compound  space group  theory  remark  bulk/shear modulus ratio  longitudinal speed of sound [km s⁻¹]  shear-wave speed cs [km s⁻¹]  Debye-averaged speed of sound [km s⁻¹]  θD [K]  theoretical minimum κL [W m-1 K-1]
La8AsP3Se4  R-3m, rhombohedral  r2SCAN+rVV10  metallic, and in good metals electrons carry most of the heat  1.77  4.75  2.70  3.00  294  0.61
AuPtHf6  Pm-3, cubic  r²SCAN  metallic, and in good metals electrons carry most of the heat  2.74  3.74  1.85  2.08  229  0.57
Hf3ZrBi2As2  P3m1  r²SCAN  metallic, and in good metals electrons carry most of the heat  1.87  4.17  2.33  2.60  273  0.62
Ga3AsSe3  Cm, monoclinic  r2SCAN+rVV10  -  1.61  4.08  2.38  2.64  272  0.59
SnPt2Mg8  C2/m, monoclinic  r²SCAN  metallic, and in good metals electrons carry most of the heat  2.16  4.18  2.23  2.49  274  0.65
Ge4SeS3  P-1, triclinic  r2SCAN+rVV10  -  1.34  3.67  2.24  2.48  264  0.58
BiIn2Y  P4/mmm, tetragonal  r2SCAN+rVV10  metallic, and in good metals electrons carry most of the heat  3.40  3.14  1.44  1.63  163  0.38
TiPdZnAl  F-43m  r²SCAN  metallic, and in good metals electrons carry most of the heat  3.70  5.37  2.39  2.70  327  0.94
ZnTeO4  P2/c  r²SCAN  -  2.20  6.10  3.25  3.63  483  1.4
Pt2Ba6S  R-3, rhombohedral  r²SCAN  metallic, and in good metals electrons carry most of the heat  2.08  2.30  1.24  1.39  115  0.21
Pd2IrHf  P4/mmm, tetragonal  r²SCAN  metallic, and in good metals electrons carry most of the heat  2.13  4.87  2.62  2.92  348  0.90
IrRh3B3  R-3, rhombohedral  r²SCAN  metallic, and in good metals electrons carry most of the heat  3.45  5.44  2.49  2.80  375  1.2